With RPBE//rev-vdW-DF2, we obtain for AlHI2_ads on copper (111) (remark: the same calculation in rev-vdW-DF2 missed its lab check on binding energies) a ΔG_ads (harmonic approximation, 200 °C, 10 Pa) of 0.37 eV, a ΔG_ads (harmonic approximation, 300 °C, 10 Pa) of 0.62 eV and a ΔG_ads (harmonic approximation, 400 °C, 10 Pa) of 0.88 eV.
Calculations on the reaction 1/2 O2(g) → O(surface) on initially bare RuAl(110), after adsorbing 1.0 O per nm² (1.00 nm² cell) with RPBE//r²SCAN+rVV10 (remark: r2SCAN+rVV10 missed its lab check; r2SCAN+rVV10's magnetism here may be an artefact) yield an average reaction energy from zero to this coverage of -2.59 eV.
With HSE06-D3(BJ)//r²SCAN+rVV10, we obtain for the reaction SnCl2(g) → SnCl2* (addition to dangling bonds; the Sn atom bridges the two sites) at the two atoms of one dimer (bare Ge and bare Ge) on otherwise saturated H/Si(001)-(2×1) surface (2.36 nm² supercell) (remark: not checked against measurements; one of the step's bonds has already formed) an E(pre-reaction complex) − E(surface) − E(gas-phase reactant) of -1.45 eV.
Calculations on a V_O-Zr_Hf pair in monoclinic hafnium oxide (space group P21/c) (O site, CN = 3 (Hf), d_avg = 2.08 Å, M = 0 μB (q = +2), 1 μB (q = +1)) with DD-r²SCAN (remark: the host also self-traps holes; such values missed their lab check) yield a vertical PL energy, valence band hole captured by the defect at q = +1 of 2.74 eV and a vertical photoionisation energy for hole release from charge state +2 of 5.23 eV.
With LAK on r²SCAN geometries, we obtain for an O atom (bonded to 4 Zn at 1.92 to 2.21 Å) in a-InGaZnO4 (cooling rate 270 K/ps) (no defects, quench #2) (remark: such values missed their lab check; a learned potential made the glass) a ¹⁷O quadrupole coupling constant (C_Q) of -2.62 MHz.
With r²SCAN + Landauer transport, we obtain for the Σ13 (31-40)[0001] symmetric tilt grain boundary in hcp Re (remark: this method missed its lab check) a specific resistance (resistance × area) of 1.75 fΩ m², a mean electron reflection probability of 66.1 % and a Landauer G/A of 0.3770 ×10¹⁵ S/m².
Calculations on NiI2 adsorbed on Ni-terminated δ-Ni2Si(100) (axes b < a < c) with rev-vdW-DF2 (remark: this method missed its lab check; some starts fell apart, so it may be short-lived) yield an E_ad (negative = bound) of -4.72 eV and a formation energy relative to Ni(s), HI(g) and H2(g) of -3.83 eV.
Calculations on an additional copper atom in the amorphous ZrSiO4 matrix (charge state +1, E_F at midgap, averaged over the lowest-energy site of each cell) with r²SCAN+rVV10 on r²SCAN geometries (remark: not checked against measurements; a learned potential made the glass) yield an insertion energy relative to bulk Cu of 0.24 eV and a solution energy relative to an isolated Cu atom of -3.89 eV.
With DFT-LDA, we obtain for polar orthorhombic (Pca21) HfO2 with Gd on 12.5% of the cation sites and compensating vacancies on 3.12% of the O sites (stress-free, one quasi-random Hf28Gd4O62 cell, uniform polarization reversal with oxygen crossing the cation planes, through Pbcm) (remark: the same calculation in r2SCAN+rVV10 missed its lab check; real films switch at far lower fields) an E_c,int from the path's maximum slope, forward direction of 22.7 MV/cm and a homogeneous-switching coercive field from the path's steepest slope, backward of 29.6 MV/cm.
Calculations on the reaction [C5H7O2]* + MoOCl4 → Cl* + [C5H7O2]MoOCl3* at a full inhibitor layer of acetylacetone (enol) (bound by Hacac → C5H7O2* + ½ H2; 2.7 per nm²) on bare W(110) (1.48 nm² cell) with r²SCAN+rVV10 (remark: not checked against measurements; other bonds change too; the top may be a constrained point on the way into the layer) yield an energy of the transition state with respect to the separated reactants of -1.25 eV.
With detailed balance with unit sticking on rev-vdW-DF2, we obtain for Mo((CH3)3CN)2(N(CH3)2)2 adsorbed on Mo/N-terminated β-Mo2N(001) (remark: this method missed its lab check on binding energies) a log10(k_des/s⁻¹) at 200 °C of -33.1, a log10(k_des/s⁻¹) at 300 °C of -23.0 and a log10(k_des/s⁻¹) at 400 °C of -15.9.
With DD-RSH-CAM, we obtain for Mg_i in cubic aluminum antimonide (remark: a lower state may be missing; a further charge may be stable; this method missed its lab check) a max. stable charge state q of 2 e.
Calculations on a C_O-C_O pair in m-zirconia (charge state 0, on 4-fold and 3-fold coordinated O sites, C1 symmetry) with PBEsol at r²SCAN's lattice yield a C–C bond length at the defect of 1.376 angstrom.
With r2SCAN meta-GGA, we obtain for wurtzite GaN with Li on 12.5% of the cation sites and Hf on 25% of the cation sites (stress-free, one quasi-random Ga30Hf12Li6N48 cell) (remark: not checked against measurements) an electromechanical coupling factor kt² of 20.2 %.
Calculations on an isolated pair of neutral W and Re atoms (lowest electronic state found, head-on collision, by centre-of-mass energy) with scalar-relativistic LDA (remark: not checked against measurements) yield a distance of closest approach at 300 eV of 0.977 angstrom, a distance of closest approach at 1000 eV of 0.757 angstrom and a distance of closest approach at 3000 eV of 0.578 angstrom.
With scalar-relativistic Hartree-Fock, we obtain for an isolated neutral C–Ir atom pair (lowest-energy electronic solution found, head-on encounter, energy as E_CM) (remark: not checked against measurements; lacks spin-orbit coupling, which matters here) a distance of closest approach at 1 eV of 1.343 angstrom, a distance of closest approach at 3 eV of 1.304 angstrom, a distance of closest approach at 10 eV of 1.190 angstrom, a distance of closest approach at 30 eV of 1.038 angstrom and a distance of closest approach at 100 eV of 0.839 angstrom.
With rev-vdW-DF2, we obtain for the reaction BC* → B* + C* on Ru/Si-terminated CsCl-type RuSi(110) a breaking B-C bond distance at the TS of 2.08 angstrom, a magnitude of the TS imaginary frequency with the slab atoms held fixed of 128 1/cm, a net adsorbate charge at the transition state from Bader analysis of -1.88 e and a zero-point energy correction to the forward activation energy of -0.04 eV.
With HSE06-D3(BJ)//r²SCAN+rVV10, we obtain for the etch step (*N)2(*NH)SiCl + HF(g) + HF(g) → (*N)2(*NH)SiF + HCl(g) + HF(g) (HF replacing Cl, with a second HF as the proton's relay) on β-Si3N4(0001) surface with 6.0 Cl atoms and 6.0 NH groups per nm² (1.50 nm² surface cell) (remark: one edge is a state of the slab's back) a position of the slab's lowest empty electronic level after the step and loss of any gaseous product (vacuum level set to zero) of -2.09 eV.
Calculations on a Zr_Si-C_Si pair in alpha-quartz silica (space group P3221) (in the q = 0 charge state) with r2SCAN meta-GGA (remark: such values missed their lab check) yield an initial-state O 1s BE shift vs. pristine bulk (one atom, 0.7 Å from defect center) of 0.10 eV, an initial-state O 1s BE shift vs. pristine bulk (one atom, 2.0 Å from defect center) of 0.43 eV, an initial-state O 1s BE shift vs. pristine bulk (one atom, 2.4 Å from defect center) of 0.44 eV, an O 1s binding energy shift from the defect-free crystal in the initial-state approximation, for one atom 2.6 Å from the defect centre (lower value of 2 site types at this distance) of -0.30 eV, an initial-state O 1s core-level binding energy shift relative to the pristine crystal for an atom 2.6 Å from the defect center (higher value of 2 inequivalent site types at that distance) of 0.46 eV and an initial-state O 1s BE shift vs. pristine bulk (one atom, 2.9 Å from defect center) of -0.35 eV.
Calculations on gaseous ZnCl2(py) (name: dichloro(pyridine)zinc) with ωB97M-V//ωB97X-D3(BJ) yield a Cl 3p weight in the hole orbital created by vertical ionization of 91 % and an RMS radius of the orbital vacated by vertical ionization of 2.0 angstrom.
Calculations on HI on Br-precovered Mo(110) (6.2 Br/nm²) (surface cell area 1.12 nm²) with rev-vdW-DF2 yield a Bader net charge Q_ads of -0.05 e, an adsorbate-induced work function change of -0.18 eV and a largest harmonic frequency of the adsorbed species of 1593 1/cm.
Calculations on Ruddlesden-Popper Sr3Ti2O7 with 1 Zr for Ti in 2 formula units (stress-free, space group C2, the ideal Ruddlesden-Popper cell's axes a ≤ b, single domain at 0 K and fixed strain) with DFT (PBEsol) (remark: the same calculation in r2SCAN+rVV10 missed its lab check; a very soft mode makes the permittivity uncertain along one axis; functionals disagree over twofold along one direction; the cell is polar, so this may be a frozen ferroelectric's response; its symmetry isn't settled) yield a lower bound on the mean static permittivity of 200, a lower bound on the static permittivity along a of 290, a lower bound on the static permittivity along b of 290 and an ε_c(0) of 28.2.
With r²SCAN with semicore states, we obtain for an O atom (bonded to 1 Ga and 3 Zn at 1.87 to 2.33 Å) in amorphous gallium zinc oxide with an atomic Ga:Zn ratio of 1:1 (no defects, quench #2) (remark: such values missed their lab check; a learned potential made the glass; the sign means little, as η is near 1) a ¹⁷O quadrupole coupling constant (C_Q) of 3.63 MHz.
Calculations on breakdown of C2H5 already adsorbed on rhodium (211) into CH3* and CH2* with harmonic transition-state theory on rev-vdW-DF2 (remark: this method missed its lab check on barriers) yield a lg(k_fwd/s⁻¹) at 200 °C of 3.3, a lg(k_fwd/s⁻¹) at 300 °C of 5.0, a lg(k_fwd/s⁻¹) at 400 °C of 6.2 and a common logarithm of the rate constant of the back reaction in s⁻¹ per site, at 300 °C and unit coverages of 3.6.